Simulation summary

ThBaO3 (space group R-3c) / r2SCAN / density ρ: 7.54 g/cm³ / decomposition energy (negative if stable): 19 meV atom⁻¹ / atomisation energy per atom: 6.92 eV per atom [observed: ThBaO3 (phase not stated): density = 7.66 g/cm³ (given as specific gravity)]
Rb2MnCl4 (space group I4/mmm) / r2SCAN+rVV10 / formation energy per atom: -2.08 eV per atom
Mn5Au3Ga (space group Amm2) / r2SCAN / maximum local magnetic moment: 4.01 μ_B / μ_0M_s: 0.00 T / absolute spin polarisation at the Fermi level: 0.0 % / magnetic energy difference ΔE = E_other − EFM (lowest-energy other order): -317 meV per magnetic atom
TaZr2C3 (space group Immm) / PBE / formation energy per atom: -0.80 eV per atom
double perovskite IrNiSr2O6 (space group P21/c) / PBE / total magnetic moment per atom: 0.00 μB per atom
KLiSO4 (space group P31c) / r2SCAN / total magnetic moment per atom: 0.00 μB per atom
CuVSi2 (space group P4/nmm) / r2SCAN / bulk modulus B: 169 GPa
VLi4Br6F (space group I-4m2) / r2SCAN+rVV10 / total magnetic moment per atom: 0.00 μB per atom